## ordered Bi2Te1.5S1.5 (R3m, No. 160)
r²SCAN+rVV10 results
calculated density: 7.17 g/cm3
energy above the lowest-energy combination of other phases: 15 meV/atom
cohesive energy: 3.02 eV atom⁻¹

## Ag16Cu8P7RuSe32 (P1, No. 1)
r²SCAN results
calculated density: 5.75 g/cm3
energy above the lowest-energy combination of other phases: 36 meV/atom
cohesive energy: 3.10 eV atom⁻¹

## In2S3SeZn (P1, No. 1)
r²SCAN+rVV10 results
calculated density: 4.56 g/cm3
energy above the lowest-energy combination of other phases: 25 meV/atom
cohesive energy: 3.49 eV atom⁻¹

## Ba5Pd3 (C2/m, No. 12)
r²SCAN results
calculated density: 5.67 g/cm3
energy above the lowest-energy combination of other phases: 48 meV/atom
cohesive energy: 3.25 eV atom⁻¹
DOS at E_F: 0.62 per eV per atom

## Hf3Mn8V (P3m1, No. 156)
r²SCAN results
calculated density: 9.20 g/cm3
energy above the lowest-energy combination of other phases: 49 meV/atom
cohesive energy: 4.27 eV atom⁻¹
DOS at E_F: 0.47 per eV per atom

## SmCuIn (P-62m)
r²SCAN results
calculated density: 8.37 g/cm3
energy above the lowest-energy combination of other phases: -24 meV/atom
DOS at E_F: 0.50 per eV per atom

## beta-sodium trioxovanadate(V) (Pnma, No. 62)
r²SCAN results
calculated density: 2.97 g/cm3
energy above the lowest-energy combination of other phases: 9 meV/atom
cohesive energy: 5.34 eV atom⁻¹
experiment: density = 2.877 g/cm³ (β, metamunirite, synthetic, specific gravity)

## Co2ISr2 (P63/mmc, No. 194)
r²SCAN results
calculated density: 5.13 g/cm3
cohesive energy: 3.33 eV atom⁻¹
DOS at E_F: 0.268 per eV per atom

## CaCo2Si3 (I4/mmm)
r²SCAN results
calculated density: 4.47 g/cm3
energy above the lowest-energy combination of other phases: 151 meV/atom
cohesive energy: 4.62 eV atom⁻¹
DOS at E_F: 0.51 per eV per atom

## Ca4Hg3Sb (I4/mmm, No. 139)
r²SCAN results
calculated density: 6.76 g/cm3
energy above the lowest-energy combination of other phases: 24 meV/atom
cohesive energy: 2.29 eV atom⁻¹
DOS at E_F: 0.34 per eV per atom

## WGe2 (tungsten digermanide) (Pnma, No. 62)
r²SCANh results
calculated density: 11.69 g/cm3
energy above the lowest-energy combination of other phases: 55 meV/atom
experiment: WGe2 (MoSi2 type, I4/mmm): density = 12.1 g/cm³ (X-ray density, Ge-rich limit of homogeneity range, X-ray powder diffraction)

## Ba2CaO6Se (Fm-3m, No. 225)
r²SCAN results
calculated density: 5.90 g/cm3
energy above the lowest-energy combination of other phases: -64 meV/atom
cohesive energy: 4.94 eV atom⁻¹

## F36RhY11 (P1, No. 1)
PBE0 results
calculated density: 5.22 g/cm3
energy above the lowest-energy combination of other phases: 82 meV/atom

## Ba15CuHf16O48 (I4mm)
r²SCAN0 results
calculated density: 8.26 g/cm3
energy above the lowest-energy combination of other phases: 17 meV/atom

## PbS2 (lead(IV) sulfide) (I4/mcm, No. 140)
r²SCAN+rVV10 results
calculated density: 6.42 g/cm3
energy above the lowest-energy combination of other phases: 27 meV/atom
cohesive energy: 3.51 eV atom⁻¹

## YFe6Al6 (Immm)
r²SCAN results
calculated density: 5.27 g/cm3
energy above the lowest-energy combination of other phases: -1 meV/atom
cohesive energy: 4.46 eV atom⁻¹
DOS at E_F: 0.45 per eV per atom